DFT results

cubic Laves phase PuRu2 | PBEsol | lowest optical-branch frequency at the BZ center (negative for an imaginary mode) 46.84 cm-1
BaTi2AlO6 (Cm, #8), -1% strain applied along the [001] axis | PBEsol | mean density of states in a window of roughly ±0.2 eV centred on EF 0.305 states/eV per atom | spin polarization near the Fermi level 74.72 % | largest local spin magnetic moment μ_spin 0.508 μ_B | strain energy 1.069 meV/atom | stress along the uniaxial loading direction (positive for tension) -2.916 GPa